DFT results

| compound | symmetry | method | volume [Å³/atom] |
|---|---|---|---|
| HfPtZn | Cmcm | SevenNet-l3i5 (machine-learned potential) | 17.3 |